Zn₅Pt₅La₂ in Pmmm, orthorhombic, neutral Zn vacancy (V_Zn) (next to 4 Pt and 4 Zn), 24-atom host supercell, chemical potentials taken from the elemental phases; AM05 (remark: doubtful: it includes the strain energy of another functional's geometry); E_f: 1.76 eV
GaZn₃Hf₂ in Pmm2, orthorhombic; HSE06 hybrid DFT; density of states within about 0.4 eV of the Fermi energy: 0.338 states/eV per atom
Sn₇Ir₅ in I4mm, tetragonal, Sb at the Sn position (Sb_Sn) (site 2 of 3), 1 in every 21 substituted; vdW-DF (remark: doubtful: it includes the strain energy of another functional's geometry); energy of substitution: 0.09 eV
Sr2Li2CuAgO4 in C2; HSE06 hybrid DFT; E_mix (ref. SrLiCuO₂ and SrLiAgO₂, both P-4m2): -11.34 meV per atom
h-Al₂Ti, Ru at the Al position (Ru_Al) (site 1 of 3), 1 in every 24 substituted; rev-vdW-DF2 (remark: doubtful: it includes the strain energy of another functional's geometry); energy of substitution: -0.08 eV
Hf₅SSe₈Te in Cm, monoclinic; DFT-LDA (remark: doubtful: the gap is so narrow that the bands may be inverted); effective mass of electrons: 0.43 m0
GaCu₂NiSc₄ (11-20) in R-3m, rhombohedral, slab thickness = 11.4 Å; r²SCAN-L; density of states within about 0.2 eV of the Fermi energy: 0.809 states/eV per atom
Ni₂Y₂O₅ in P4₂/m, tetragonal; r²SCAN0; calculated band gap: 4.73 eV
CuAu₄Pd₃ (010) in C2/m, monoclinic, slab thickness = 4.0 Å; HSE06 hybrid DFT; calculated band gap: 0.00 eV
BiMg₂Ba₂AsH₂ in P2₁/m, monoclinic; GGA-PBEsol; volume per atom: 23.8 Å³ per atom
C-type gadolinium(III) oxide, H at the O position (H_O), 1 in every 24 substituted; r2SCAN meta-GGA; total magnetization of the cell: 113 μ_B; max. atomic spin moment m_s: 6.969 μ_B
Zn₂HgTe₃ (010) in Imm2, orthorhombic, slab thickness = 13.2 Å; r2SCAN meta-GGA; calculated band gap: 1.35 eV
Fe₂Sr₂BaSi₄O₁₄ in C2, monoclinic; GGA-PBEsol; ΔH_f: -2.66 eV atom⁻¹
Cu₂LaSb₂Se₂O₄ in I4/mmm, tetragonal, Li at the Cu position (Li_Cu), 1 in every 8 substituted; r²SCAN+rVV10; cell parameter a: 3.848 angstrom; unit-cell edge length c: 24.69 angstrom; mean distance between the dopant and its 8 nearest neighbours: 2.602 angstrom; atomic volume change ΔΩ/Ω_0: 0.103 %
skutterudite iridium triarsenide, Rh at the Ir position (Rh_Ir), 1 in every 8 substituted; HSE06 hybrid DFT (remark: doubtful: it includes the strain energy of another functional's geometry); energy of substitution: -0.11 eV
AgCr₂S₄ in I4₁/amd, tetragonal, Zn at the Ag position (Zn_Ag), 1 in every 4 substituted; DFT-LDA; density of states within about 0.4 eV of the Fermi energy: 0.390 states/eV per atom; spin polarization around the Fermi energy: 84.22 %; total magnetization of the cell: 21.07 μ_B; max. atomic spin moment m_s: 2.991 μ_B
AlInPSb in P222₁, orthorhombic, As at the Sb position (As_Sb), x_As = 12.5%; evGW0@r²SCAN (remark: doubtful: differences from other cells or methods may come from unequal k-meshes, smearings or other settings); calculated largest E_g near the Fermi energy: 0.851 eV; calculated ε(lowest unoccupied) − ε(highest occupied): 0.851 eV
NbSe₅ in Cmcm, orthorhombic, sheet, 1-layer; r²SCAN+D3(BJ) (remark: doubtful); E_vac − E_F: 4.36 eV
InY₂LaO in P4/mmm, tetragonal, neutral O vacancy (V_O), 30 atoms per supercell; r2SCAN meta-GGA; average outward breathing displacement of the defect's nearest neighbours: 0.003 angstrom; maximum displacement of a host atom from its unrelaxed position: 0.105 angstrom
M'-lutetium orthotantalate in P2/c, monoclinic, Au at the Ta position (Au_Ta), 1 in every 4 substituted; MS2 (remark: doubtful: it includes the strain energy of another functional's geometry); energy of substitution: 11.45 eV
V₂KBr₂Cl₄ in C2, monoclinic; r2SCAN meta-GGA; density of states within about 0.4 eV of the Fermi energy: 0.443 states/eV per atom; spin polarization around the Fermi energy: 100 %; max. atomic spin moment m_s: 2.318 μ_B; E_mix (ref. KV₂Cl₆ and KV₂Br₆, both P-31m): -6.764 meV per atom
SnPdTi₆ in Pm-3, cubic, W at the Ti position (W_Ti), 1 in every 24 substituted; SG4 (remark: doubtful: it includes the strain energy of another functional's geometry); energy of substitution: 0.41 eV
Al₃Zn, (110) film, t_film ≈ 8 Å, surface ∥ parent {100}_cubic; rev-vdW-DF2; E_vac − E_F: 4.44 eV
Hf₄C₂SiGe in P-6m2, hexagonal; MACE-MPA-0 (machine-learned potential); c44: 121.4 GPa; VRH Poisson's ratio: 0.261; isotropic aggregate V_P: 5.172 km s⁻¹; transverse elastic wave velocity in the polycrystal: 2.941 km s⁻¹; Debye temperature from elastic constants: 388.0 K